Calculated properties

- IrAl (Pm-3m), Sn migration by the vacancy mechanism, starting from Sn on Ir's site and a vacancy of Ir, whose lowest pair has Sn moved to Al's site: r2SCAN (remark: not checked against measurements; the ideal crystal is unstable in this method; activation energies built on it missed their lab check) migration barrier in all three dimensions 4.34 eV, E_saddle,max (solute hops) − E_min (solute–vacancy pair) 4.34 eV
- HfZrO4 (Pc), Y on Hf's site, polar orthorhombic phase, Hf and Zr in alternate (001) planes, charge 0, spin 1/2, about C1 symmetry, nucleus: Hf with 7 O at 2.09 to 2.21 Å, 2.13 Å from the atom with the most spin: DD-PBE0 on HSE06 geometries (remark: a lower, rearranged state exists; the defect's images may have set the spin's place) Voronoi spin population of the atom -0.009 electrons
- an extra Mg atom in amorphous Zn2SiO4, charge +2, mean over cells: PBEsol on r2SCAN geometries (remark: not checked against measurements; a learned potential made the glass) activation barrier for moving 10 Å from the ground-state site 1.88 eV
- 2H-MoSe2, Mo-site Sc (ScMo): r2SCAN+rVV10 with HSE06 band edges (remark: such peaks were too low in GaN; this method missed its lab check on levels) luminescence band maximum for radiative capture of an electron by the defect with charge 0 1.03 eV
- clean β-Si3N4(0001) surface, F atom (bonded to C; F-C 1.31 Å) of intact adsorbed octafluorocyclobutane, coverage 0.67 per nm²: PBEsol ΔSCF on r2SCAN+rVV10 geometries (remark: not checked against measurements; the surface is metastable, as it has a lower form; at best metastable, as a reacted form is lower) ΔBE(F 1s) vs. F bonded to C in C4F8(g) -0.06 eV
- a-In–Ga–Zn–O with cation ratio In:Ga:Zn = 3:2:1, In atom (bonded to 6 O; 3.78 Å from the defect) at interstitial H (charge +1; as a hydroxyl; nearest metals In at 2.5 Å, Zn at 2.5 Å, Zn at 2.8 Å, In at 2.9 Å and In at 3.0 Å): r2SCAN (remark: such values missed their lab check, which had only other elements; a learned potential made the glass) C_Q(¹¹⁵In) 161 MHz, electric field gradient asymmetry parameter 0.82
- bare InSb(110) surface, reaction PH3(g) → PH2* + H* (dissociative adsorption; PH2 goes to the In atom and H to the Sb atom) at two bonded surface atoms (bare In and bare Sb), 1.80 nm² cell: rev-vdW-DF2//r2SCAN+rVV10 (remark: not checked against measurements) ΔE_ads before reaction (negative if bound) -0.53 eV, reaction energy from separated reactants to product -0.12 eV
- sphalerite-structure AlN:(Sr,Ti) with 4.17 at.% Sr and 4.17 at.% Ti relative to all cations, stress-free, one quasi-random Al44Sr2Ti2N48 cell: r2SCAN (remark: not checked against measurements) lattice parameter a 4.427 Å
- the reaction Ru(acac)2(CO)2* + O* → Ru(acac)2(CO)* + CO2* on Ru(10-15) precovered with 5.9 O per nm², 1.69 nm² cell, acac: acetylacetonate: RPBE//rev-vdW-DF2 (remark: the layer rearranges into a higher form than its reference, and a lower one may exist; the search may have missed a lower arrangement of the layer; the barrier may be too low, as DFT didn't follow the whole path; DFT didn't follow the whole path) barrier height from the separately adsorbed reactants 1.78 eV
- near-interfacial As-centered dangling bond (back-bond atoms: 2 Ga) in Al2O3-covered, As-terminated GaAs(001), 0.7 Å into the GaAs from interface 1, the upper As-terminated (001) face of GaAs against Al2O3, total charge 0, reaction: among the atoms of As• + NH3, a step that breaks As-As, Al-N and N-H and forms As-N, As-H and Al-N: r2SCAN (remark: one path at one site in one model; a more direct path may be much lower; only H's modes are counted; not checked against measurements) zero-point vibrational energy (ZPVE) correction to the forward barrier height, with H -0.223 eV, forward-barrier shift from zero-point motion with deuterium -0.158 eV, zero-point energy correction to the reverse barrier for hydrogen -0.077 eV, zero-point energy correction to the reverse barrier for deuterium -0.055 eV, ZPE correction to the reaction energy (H) -0.146 eV, ΔE_ZPE (reaction, D) -0.103 eV
- α-cristobalite SiO2(101) with 4.9 single silanols per nm², band of the Al-O stretch of OH bonded to Al (one mode per cell) at the reacting site after the step Al-O-H* + HfCl4 → Al-O-HfCl3* + HCl (earlier: AlMe3 monomer binds at O-H and loses Me as CH4, then H2O replaces the grafted group's Me with OH, releasing CH4 (twice)), 1.6 nm² cell: rev-vdW-DF2 (remark: the product may have lower forms) ⟨d⟩ of the stretching bonds 1.734 Å
- hexagonal La2O3, vacancy–F complex (VO–FO), charge -2, spin 3/2, on the O site with 6 La at a mean 2.73 Å and the O site with 4 La at a mean 2.39 Å, about Cs symmetry, nucleus: O with 4 La at 2.30 to 2.48 Å, 4.63 Å from the atom with the most spin: HSE06 (remark: the ground state is unsure) l = 1 component of the spin population in the atom's PAW sphere 0.024 electrons
- the reaction Pt(CH2CHCH2)2* → Pt(CH2CHCH2)* + CH2CHCH2* on Si-terminated PtSi(011) (axes b < a < c) precovered with 3.8 N(CH3)2 per nm², 1.58 nm² cell: RPBE//rev-vdW-DF2 (remark: the reactant is unbound in this method, so this means little) forward activation barrier from the adsorbed reactant 0.14 eV
- Ca,Ta-codoped polar orthorhombic ZrO2 (Pca2₁) with 6.25% Ca and 12.5% Ta on the cation sites, stress-free, one quasi-random Zr26Ta4Ca2O64 cell, uniform polarization reversal with oxygen crossing the cation planes, through Pbcm: LDA (remark: not checked against measurements) barrier height for polarization switching 128.7 meV per formula unit, reaction energy of polarization switching, E_final − E_initial, without dopant rearrangement 3.8 meV per formula unit, spontaneous polarisation along c, taken as half the switched charge 68.5 μC cm⁻²
- oxalic acid cleavage of the Ge-O bond in Ge(OH)3-OGe(OH)3, a cluster model of GeO2, in aqueous solution, 3 further explicit waters, etchant at 1 mol/L, associative path: r2SCAN-D4/SMD//B3LYP-D4 (remark: this method missed its lab check) G(reactant complex) − G(separated reactants) at 25 °C 11.1 kJ mol⁻¹, Gibbs free energy change at 25 °C from the separated reactants to transition state 1 (Ge-O bond-forming step) 43.1 kJ mol⁻¹, G_rel of the 1st intermediate (adduct, T = 25 °C, referenced to separated reactants) 22.7 kJ mol⁻¹, relative Gibbs energy of the adduct INT2 (25 °C, separated reactants as zero) 12.3 kJ mol⁻¹, G(TS3) − ΣG(isolated reactants) for Ge–O bond making with H transfer at 25 °C 29.8 kJ mol⁻¹, free energy of adduct intermediate IM3 with respect to the isolated reactants at 25 °C -10.4 kJ mol⁻¹
- reactant complex of the gas-phase oxidative addition NbCp(CO)3 + SiH2Cl2 → Nb(SiH2Cl)CpCl(CO)3, singlet: ωB97X-D3(BJ) C-H Mayer bond order (extra bond between the reactants) 0.13, total Hirshfeld charge of the reactant 1 fragment 0.20 e